{"compound": "trigonal Au2In3", "space_group": "P-3m1", "method": "SevenNet-0 (machine-learned potential)", "bulk modulus K [GPa]": 41}